First-principles data

At the r2SCAN level, Zr6BiSb in Pm-3 shows a Zr-4d N(EF) per eV per Zr atom of 1.55, a Bi-6s N(EF) per eV per Bi atom of 0.026, a Bi-6p N(EF) per eV per Bi atom of 0.21, a Sb-5s N(EF) per eV per Sb atom of 0.032 and a Sb-5p N(EF) per eV per Sb atom of 0.20.

According to r2SCAN, tetragonal lanthanum tantalate (LaTaO4) in I41/a (remark: elastically unstable) has a stiffness matrix element C11 of 193 GPa, a stiffness matrix element C12 of 127 GPa, a stiffness matrix element C13 of 71.4 GPa, a stiffness matrix element C33 of 165 GPa, a stiffness matrix element C44 of 33.8 GPa and a stiffness matrix element C66 of 29.8 GPa.

According to r2SCAN, rhombohedral americium iridium hydride AmIrH6 in R-3m has a m(Am) of 5.71 Bohr magnetons.

According to r2SCAN, tetragonal lanthanum iridium palladium silicide LaIrPdSi2 in I-4m2 has an ε″ (interband, 0.5 eV) of 69, an ε″ (interband, 0.75 eV) of 48, an ε″ (interband, 1 eV) of 29, an ε″ (interband, 1.25 eV) of 22, an ε″ (interband, 1.5 eV) of 16 and an ε″ (interband, 2 eV) of 15.